Calculated properties

1. C8H12Br2O (P-1): r²SCAN+rVV10 elastic constant (C44) 6.7 GPa, elastic constant (C55) 4.6 GPa, elastic constant (C66) 9.3 GPa, elastic constant (C14) -1.2 GPa, elastic constant (C15) 0.9 GPa, elastic constant (C16) -2.6 GPa
2. vacancy-ordered double perovskite Rb₂TiCl₆: r²SCAN+rVV10 elastic constant (C11) 27.8 GPa, elastic constant (C12) 14.4 GPa, elastic constant (C44) 13.3 GPa